According to r2SCAN, the (110) surface plane of orthorhombic Co3MnB2 (space group Fmm2) (thickness t = 7.2 Å) has a density of states within about 0.2 eV of the Fermi level of 0.522 states/eV per atom, a spin polarisation near the Fermi level of -19.78 % and a largest spin moment on one atom of 3.577 μB.

At the HSE06 level, the (100) surface of V7Ru (space group I4/mmm) (6.3 Å film) shows a density of states within about 0.2 eV of the Fermi level of 0.880 states/eV per atom.

At the WC level, the (100) surface plane of tetragonal Rh3Ru (space group I4/mmm) (thickness t = 3.8 Å) shows a density of states within about 0.2 eV of the Fermi level of 1.921 states/eV per atom.

According to r2SCAN, the (001) surface of AuSnSb (space group P213) (10.0 Å film) has a density of states within about 0.2 eV of the Fermi level of 0.307 states/eV per atom.

At the r2SCAN level, Y3Cu (space group P4/mmm) shows a density of states within about 0.2 eV of the Fermi level of 1.405 states/eV per atom and a mean Fermi velocity of 2.394 10⁵ m/s.

According to HSE06, the (001) surface of Ni3In4 (space group C2/m) (4.9 Å film) (remark: doubtful: the average over energy may be far from the value at the Fermi level itself, and can even change the other way) has a density of states within about 0.2 eV of the Fermi level of 0.443 states/eV per atom.

According to LDA, Y3Ge2Si2 (space group C2/m) has a density of states within about 0.2 eV of the Fermi level of 0.447 states/eV per atom.

According to WC, a (001) film of Au2Al (about 11 Å thick, with Ag for the outermost Au) has a density of states within about 0.2 eV of the Fermi level of 0.244 states/eV per atom.

At the LDA level, the (100) surface of Mo3Al8 (space group C2/m) (4.5 Å film) shows a density of states within about 0.2 eV of the Fermi level of 0.623 states/eV per atom.

According to PBEsol, the (100) surface plane of tetragonal Sn3Ru4Sc (space group I4/mmm) (thickness t = 11.2 Å) has a density of states within about 0.2 eV of the Fermi level of 0.642 states/eV per atom.

At the SG4 level, the (10-10) surface of PtCu4Ga (space group P-3m1) (7.2 Å film) shows a density of states within about 0.2 eV of the Fermi level of 0.399 states/eV per atom.

According to vdW-DF2, the (110) surface plane of tetragonal ZnCu5Mg4 (space group P4/mmm) (thickness t = 4.4 Å) (remark: doubtful) has a density of states within about 0.2 eV of the Fermi level of 0.437 states/eV per atom.

According to HSE06, the (110) surface plane of tetragonal Co3Ir2 (space group I4/mmm) (thickness t = 7.5 Å) has a density of states within about 0.2 eV of the Fermi level of 0.429 states/eV per atom, a spin polarisation near the Fermi level of -32.41 % and a largest spin moment on one atom of 2.202 μB.

According to HSE06, the (10-10) surface plane of trigonal FeV2 (space group P-3m1) (thickness t = 14.0 Å) has a density of states within about 0.2 eV of the Fermi level of 0.372 states/eV per atom.

At the optB86b-vdW level, the (11-20) surface of Pt2SnBi (space group P-6m2) (8.5 Å film) (remark: doubtful) shows a density of states within about 0.2 eV of the Fermi level of 0.523 states/eV per atom.

According to LDA, the (110) surface plane of tetragonal In5NiPd4 (space group P4/mmm) (thickness t = 9.1 Å) has a density of states within about 0.2 eV of the Fermi level of 0.403 states/eV per atom.

At the SG4 level, Ti4IrRh (space group P4/mmm) shows a density of states within about 0.2 eV of the Fermi level of 0.435 states/eV per atom.

According to r2SCAN, the (010) surface plane of monoclinic Ta3Zr2Si4 (space group P21/c) (thickness t = 13.6 Å) has a density of states within about 0.2 eV of the Fermi level of 0.439 states/eV per atom.

At the mBEEF level, the (100) surface plane of monoclinic Zn2Pd8Pt (space group C2/m) (thickness t = 13.4 Å) shows a density of states within about 0.2 eV of the Fermi level of 1.081 states/eV per atom.

According to r2SCAN+rVV10, the (11-20) surface plane of trigonal Co2RhLa6 (space group P-31m) (thickness t = 13.9 Å) has a density of states within about 0.2 eV of the Fermi level of 0.982 states/eV per atom.

According to HISS, orthorhombic GaIn4Te5 (space group Immm) (remark: doubtful) has a density of states within about 0.2 eV of the Fermi level of 0.379 states/eV per atom.

According to r2SCAN, BaPd2Ga (space group Pmmn) has a density of states within about 0.2 eV of the Fermi level of 0.351 states/eV per atom.

According to r2SCAN, tetragonal Zn5AgSc4 (space group P4/mmm) has a density of states within about 0.2 eV of the Fermi level of 0.612 states/eV per atom.

At the PBEsol level, the (110) surface of Mg3TiNi4 (space group P4/mmm) (4.2 Å film) shows a density of states within about 0.2 eV of the Fermi level of 0.863 states/eV per atom.